{"formula": "β-gallium(III) oxide", "case": "Zn(Ga)–S(O) center, charge 0, spin 1/2, on the Ga site with 4 O at a mean 1.84 Å and the O site with 3 Ga at a mean 1.91 Å, about Cs symmetry, nucleus: S with 1 Zn at 2.31 Å and 2 Ga at 2.31 to 2.32 Å, part of the defect and with the most spin", "xc": "HSE06 hybrid DFT", "remark": "this charge is never the stable one; the isotropic part lacks core polarization", "³³S principal hyperfine coupling constant of smallest magnitude [MHz]": -53.4, "principal component of A(³³S) with the second-largest magnitude [MHz]": -54.3, "largest-magnitude principal component of A(³³S) [MHz]": 167}
{"formula": "baddeleyite-type hafnia", "case": "W(Hf)–S(O) center, charge -1, spin 3/2, on the O site with 3 Hf at a mean 2.08 Å, about C1 symmetry, nucleus: S with 1 W at 2.29 Å and 2 Hf at 2.40 to 2.49 Å, part of the defect, 2.29 Å from the atom with the most spin", "xc": "HSE06 hybrid DFT", "remark": "the isotropic part lacks core polarization", "³³S principal hyperfine coupling constant of smallest magnitude [MHz]": -2.28, "principal component of A(³³S) with the second-largest magnitude [MHz]": -3.36, "largest-magnitude principal component of A(³³S) [MHz]": -5.86}
{"formula": "wurtzite AlN", "sg": "P63mc", "case": "S on N's site, charge 0, spin 1/2, about Cs symmetry, nucleus: S with 4 Al at 2.21 to 2.31 Å, part of the defect, 2.31 Å from the atom with the most spin", "xc": "HSE06 hybrid DFT", "remark": "the isotropic part lacks core polarization", "³³S principal hyperfine coupling constant of smallest magnitude [MHz]": -0.41, "principal component of A(³³S) with the second-largest magnitude [MHz]": -0.67, "largest-magnitude principal component of A(³³S) [MHz]": -0.69}
{"formula": "α-quartz SiO2", "sg": "P3221", "case": "S on O's site next to interstitial Cu, charge 0, spin 1/2, about C1 symmetry, nucleus: S with 2 Si at 2.04 to 2.42 Å and 1 Cu at 2.22 Å, part of the defect, 2.22 Å from the atom with the most spin", "xc": "HSE06 hybrid DFT", "remark": "this charge is never the stable one; the isotropic part lacks core polarization", "³³S principal hyperfine coupling constant of smallest magnitude [MHz]": 52.8, "principal component of A(³³S) with the second-largest magnitude [MHz]": 53.8, "largest-magnitude principal component of A(³³S) [MHz]": 124}